{"formula": "Sc3Zr4Ir4Cu3Sn3Sb4", "sg": "C2", "case": "(421) surface", "xc": "DFT (r2SCAN)", "remark": "may be polar", "surface energy γ [J/m^2]": 1.6}
{"formula": "triclinic KSbTe3O12·H2O", "sg": "P1, #1", "xc": "DFT (r2SCAN)", "ΔE_f [eV atom⁻¹]": -1.2}
{"formula": "monoclinic Sr4CaO5", "sg": "P2/m, #10", "xc": "DFT (r2SCAN)", "crystal density [g/cm3]": 4.55, "cohesive energy of the solid [eV atom⁻¹]": 5.27}
{"formula": "tetragonal TaNi5Be2(113) surface", "sg": "P4/mmm, #123", "case": "spin-unpolarized", "xc": "DFT (r2SCAN)", "surface energy γ [J/m^2]": 2.4}
{"formula": "trigonal HfZr3N2", "sg": "P-3m1, #164", "xc": "DFT (r2SCAN)", "bulk modulus B_0 [GPa]": 161}
{"formula": "orthorhombic Pt3B", "sg": "P222_1, #17", "xc": "DFT (r2SCAN)", "magnetization M [Bohr magnetons per atom]": 0.0}
{"formula": "orthorhombic PrFeB4", "sg": "Pbam, #55", "xc": "DFT (r2SCAN)", "remark": "4f moments left out", "magnetization M [Bohr magnetons per atom]": 0.3}
{"formula": "BaSrGaSbO6", "sg": "F-43m", "xc": "r2SCAN+rVV10", "calculated energy band gap [eV]": 1.6}
{"formula": "Al4CO4", "sg": "P21", "xc": "hybrid DFT (HSE06)", "calculated energy band gap [eV]": 3.7}
{"formula": "α-hafnium tungstate", "xc": "DFT (r2SCAN)", "energy gain on self-trapping of an excess electron [eV]": 0.65, "electron polaron level depth (E_CBM − ε_pol) [eV]": 1.80, "energy level below the CBM of an electron self-trapped on W [eV]": 1.80}
{"formula": "triclinic Sr5GdYAl(BO3)6", "sg": "P1, #1", "xc": "DFT (r2SCAN)", "ΔE_f [eV atom⁻¹]": -3.1}
{"formula": "tetragonal Cd4Ge3SiP8", "sg": "P-4, #81", "xc": "DFT (r2SCAN)", "bulk modulus B_0 [GPa]": 76}
{"formula": "orthorhombic Ti4N5", "sg": "Cmcm, #63", "xc": "DFT (PBEsol)", "crystal density [g/cm3]": 4.85, "decomposition energy (negative if stable) [meV atom⁻¹]": 117, "electronic density of states at the Fermi level N(E_F) [per eV per atom]": 0.20}
{"formula": "trigonal MgPd2Zn2(01-11) surface", "sg": "P-3m1, #164", "xc": "DFT (r2SCAN)", "remark": "on (01−11), next to Pd and Zn", "r²SCAN co-adsorption energy of adjacent H2 fragments [eV]": -0.22}
{"formula": "tetragonal Si39C41", "sg": "P-42m, #111", "xc": "DFT (r2SCAN)", "bulk modulus B_0 [GPa]": 230}
{"formula": "rhombohedral magnesium thioaluminate", "sg": "R-3m, #166", "xc": "r2SCAN+rVV10", "elastic shear modulus [GPa]": 24, "Young modulus [GPa]": 60}
{"formula": "orthorhombic BaPdS2", "sg": "Cmcm, #63", "xc": "G0W0@r2SCAN (with r2SCAN's spin-orbit coupling added)", "calculated direct QP gap (G₀W₀+SOC) [eV]": 1.07, "calculated offset of the smallest direct gap above the band gap in G0W0 with SOC [eV]": 0.00}
{"formula": "tetragonal BaPbTe2", "sg": "P4_12_12, #92", "xc": "r2SCAN+rVV10", "volume per atom [Å³/atom]": 39}
{"formula": "tetragonal Ba3YCu4O8", "sg": "P4/mmm, #123", "xc": "DFT (r2SCAN)", "crystal density [g/cm3]": 6.10, "decomposition energy (negative if stable) [meV atom⁻¹]": 19, "cohesive energy of the solid [eV atom⁻¹]": 5.08, "electronic density of states at the Fermi level N(E_F) [per eV per atom]": 0.26}
{"formula": "monoclinic Ba2Pt3O8(110) surface", "sg": "C2/m, #12", "xc": "DFT (r2SCAN)", "surface energy γ [J/m^2]": 0.9}
{"formula": "rhombohedral Ta2Si3N6", "sg": "R-3m, #166", "xc": "DFT (r2SCAN)", "bulk modulus B_0 [GPa]": 124}
{"formula": "monoclinic BiIn2O3F3(131) surface", "sg": "P2_1/c, #14", "xc": "r2SCAN+rVV10", "surface energy γ [J/m^2]": 0.7}
{"formula": "Al2Ti3Se8Br2", "sg": "R-3m", "xc": "r2SCAN+rVV10", "magnetization M [Bohr magnetons per atom]": 0.0}
{"formula": "orthorhombic K4SnSe4(011) surface", "sg": "Pnma, #62", "xc": "DFT (r2SCAN)", "VBM depth below vacuum [eV]": 4.3}